## Mg4AlTaO8 (space group F-43m, cubic), molybdenum-on-tantalum substitution (Mo_Ta), 1 in 4
DFT (r2SCAN) results
remark: doubtful
maximum spin magnetic moment on a single atom: 0.568 μ_B

## sigma-Ni2P2O7 (space group P21/c)
HISS results
remark: not the ground state
maximum spin magnetic moment on a single atom: 1.803 μ_B